Calculated properties

We ran r2SCAN+rVV10 on PbHgBr2I2 (C2/m) and found that its energy of formation is -0.9 eV per atom.
When TiIrRhGa (F-43m) is calculated with LDA, the energy of formation is -0.8 eV per atom.
When MgSi (P21/m) is calculated with PBEsol, the energy of formation is -0.1 eV per atom.
When Na2SrSnBr6 (R3) is calculated with MACE-MPA-0 (machine-learned potential), the energy of formation is -1.7 eV per atom.
When Ca2ScTaO6 (I4/m) is calculated with AM05, the energy of formation is -3.3 eV per atom.
We ran PBEsol on In2AlNAs2 (P3m1) and found that its energy of formation is -0.2 eV per atom.
When Fe2Ta2TeSe5 (Pm) is calculated with r2SCAN+D3(BJ) (remark: not the ground state), the energy of formation is -0.6 eV per atom.
When Fr2LiScBr2Cl4 (I4/mmm) is calculated with r²SCAN, the energy of formation is -2.3 eV per atom.